DFT results

La8Sb2Se5S (#8), dopants far apart; HSE (remark: doubtful: it includes the strain energy of another functional's geometry); defect–defect interaction energy (negative if attractive): 0.038 eV
Sb2S3, neutral Sb-on-S antisite (2-fold site) in a sheet, 30-atom cell; GGA-PBEsol; calculated energy separation between the highest filled and lowest empty states: 0.154 eV
Ca3Mg2In2, (001) surface slab, thickness t ≈ 10 Å (ordered-cell indices), Sr substitution at the outermost Ca sites; HSEsol; density of states within about 0.2 eV of the Fermi energy: 0.499 states/eV per atom
Ag3VTe4 (Pmn21); HSEsol (remark: doubtful); calculated widest band gap in the vicinity of the Fermi level: 0.725 eV; calculated energy separation between the highest filled and lowest empty states: 0.725 eV
TiNiSnS3, Bi substituting for Sn in a sheet, 1 in 6; r²SCAN; density of states within about 0.4 eV of the Fermi energy: 0.353 states/eV per atom
Ga5N3P2 (#160), neutral Ga monovacancy (VGa) (site 2 of 5), 30-atom supercell, elemental reference states; GGA-PBEsol; formation energy: 4.70 eV
InGa5TeSe5 (#8), free-standing 2D crystal, N = 2 layers; HSE12s; calculated band gap Eg: 2.17 eV
Fe3PtPd2 (#65), neutral Pt monovacancy (VPt), 36-atom supercell, elemental reference states; r²SCAN (remark: doubtful: it includes the strain energy of another functional's geometry); formation energy: 2.19 eV
Ca2AlF8 (C2/m), (100) surface, 8.8 Å film; GGA-PBEsol; E_vac − EF: 7.71 eV
AuCu2In4 (#12), (100)-oriented surface, 7.1 Å slab; mBEEF (remark: doubtful: the k-mesh, or the interpolation on it, may be too coarse); E_vac − EF: 4.16 eV
Hf8InGa3C4 (#44); PET-OMat-S (machine-learned potential); E_form: -0.77 eV atom⁻¹
V2PdAuNi8 (P-4m2); r²SCAN; calculated band gap Eg: 0.00 eV
ordered Cd0.5Zn0.5Te (#26); r²SCAN; volume: 31.8 Å^3/atom
BeAg2SiS4 (#82), substitutional B impurity at the Si site (BSi), 1/5 substitution; PET-OMAD-S (machine-learned potential); ΔE_sub: 1.15 eV
TaRu3IrCo3 (#115), neutral Ir monovacancy (VIr), 32-atom simulation cell; GGA-PBEsol; density of states within about 0.4 eV of the Fermi energy: 1.273 states/eV per atom
Ta3W2Mo (#156), (11-20)-oriented surface, 9.1 Å slab; HSE (remark: doubtful); density of states within about 0.2 eV of the Fermi energy: 0.629 states/eV per atom